Computed values

- Cu substituting for Ru at the Σ7 (321)[-111] symmetric tilt grain boundary in CsCl-type RuAl, one solute atom per 1.00 nm²: r²SCAN (remark: not checked against measurements) segregation energy from a substitutional site in bulk RuAl (negative if bound) (most stable site) -0.57 eV